Calculated properties

r2SCAN on r2SCAN+rVV10 geometries gives Sc in place of Al paired with O in place of N at the 180° domain wall on (21-30) in wurtzite AlN (an IDB* with a kink every 2½ cells, whose step moves those kinks, charge +1, defect at (0.333, 0.667, 0) and (-0.333, 0.333, 0) of the non-polar parent's cell, one defect per 123 Å² of wall) (remark: not checked against measurements; uncorrected for its images' field, which can attract the wall) an overall activation energy for the domain wall to cross the defect, easier direction of 1.718 eV and an overall activation energy for the domain wall to cross the defect, harder direction of 1.784 eV. LDA on r2SCAN+rVV10 geometries gives a head-to-tail 90° (011) domain wall in Pca2_1 HfO2 containing the La_Hf–V_O defect complex (a twin that exchanges b and c, by the operation (a,c,b), charge +1, defect at (0.5, 0, 0.5) and (0.25, -0.25, 0.75) of the non-polar parent's cell, 3-fold O site, one defect per 74 Å² of wall, wall moving with oxygen staying in its cation tetrahedron) (remark: not checked against measurements; the periodic cell distorts the wall's potential step; the wall slides freely from some places; only estimated from the clean wall's barrier; uncorrected for its images' field, which can attract the wall) an overall activation energy for the domain wall to cross the defect, easier direction of 0.970 eV and an overall activation energy for the domain wall to cross the defect, harder direction of 1.297 eV. HSE06 on r2SCAN+rVV10 geometries predicts that paired Al_Hf and V_O at the 180° DW on (010) in o-Hf0.5Zr0.5O2 (Pca2_1) (cations ordered in alternating (001) layers, Pbca-type wall reversing the tetragonal pattern but keeping polar-layer registry, q = +1 complex involving a 3-coordinate O site, at (0, 0, 0) and (0.25, -0.25, -0.25) in the paraelectric parent cell, one per 53 Å² of wall, switching path with O going through the cation plane) (remark: not checked against measurements; a well on the path isn't counted; uncorrected for its images' field, which can attract the wall) has an overall activation energy for the domain wall to cross the defect, easier direction of 1.051 eV and an overall activation energy for the domain wall to cross the defect, harder direction of 1.760 eV. r2SCAN+rVV10 predicts that paired Y_Hf and V_O at the 180° DW on (100) in o-HfO2 (Pca2_1) (tetragonal mode preserved across the wall, polar layers in registry, charge state +1, defect pair at (0.5, 0, 0.5) and (0.25, -0.25, 0.75) in the nonpolar parent cell, 3-fold coordinated O site, one pair per 51 Å² of wall, wall motion with O remaining inside its cation tetrahedron) (remark: not checked against measurements; the wall slides freely from some places; the fixed cell favours places midway through a step; depends on the cell's width; a well on the path isn't counted; uncorrected for its images' field, which can attract the wall) has an overall activation energy for the domain wall to cross the defect, easier direction of 0.924 eV and an overall activation energy for the domain wall to cross the defect, harder direction of 1.078 eV. HSE06 on r2SCAN+rVV10 geometries predicts that Sc in place of Al paired with a vacancy of N at the 180° domain wall on (10-10) in wurtzite AlN (the zigzag inversion boundary IDB*, charge +1, defect at (0.333, 0.667, 0) and (-0.333, 0.333, 0) of the non-polar parent's cell, one defect per 185 Å² of wall, wall moving held flat) (remark: not checked against measurements; the path didn't fully converge; uncorrected for its images' field, which can attract the wall) has an overall activation energy for the domain wall to cross the defect, easier direction of 6.294 eV and an overall activation energy for the domain wall to cross the defect, harder direction of 6.297 eV. HSE06 on r2SCAN+rVV10 geometries gives B in place of Al paired with Sc in place of Al at the 180° domain wall on (11-20) in wurtzite AlN (the armchair inversion boundary, charge 0, defect at (0.333, 0.667, 0) and (-0.667, -0.333, 0) of the non-polar parent's cell, one defect per 107 Å² of wall, wall moving held flat) (remark: not checked against measurements) an overall activation energy for the domain wall to cross the defect, easier direction of 2.271 eV, an overall activation energy for the domain wall to cross the defect, harder direction of 2.271 eV and a DW migration barrier, defect-free, same wall area of 2.017 eV. r2SCAN on r2SCAN+rVV10 geometries predicts that Al in place of Zr paired with a vacancy of O at the 180° domain wall on (010) in polar orthorhombic (Pca21) ZrO2 (with the tetragonal pattern reversed and the polar layers in register, which is locally Pbca, charge +1, defect at (0, 0, 0) and (0.25, -0.25, -0.25) of the non-polar parent's cell, 3-fold O site, one defect per 54 Å² of wall, wall moving with oxygen crossing the cation plane) (remark: not checked against measurements; the defect partly reverses its neighbours; a lower path may be missing; a well on the path isn't counted; uncorrected for its images' field, which can attract the wall) has an overall activation energy for the domain wall to cross the defect, easier direction of 1.167 eV and an overall activation energy for the domain wall to cross the defect, harder direction of 1.598 eV. HSE06 on r2SCAN+rVV10 geometries gives the B_Ga–Sc_Ga defect pair at the (10-10) 180° domain wall in wurtzite GaN (zigzag-type IDB*, q = 0, defect coordinates (0.333, 0.667, 0) and (-0.333, 0.333, -0.5) referred to the non-polar parent structure, defect coverage of one per 99 Å² of wall, planar wall displacement) (remark: not checked against measurements) an overall activation energy for the domain wall to cross the defect, easier direction of 3.625 eV, an overall activation energy for the domain wall to cross the defect, harder direction of 3.701 eV and a DW migration barrier, defect-free, same wall area of 3.425 eV.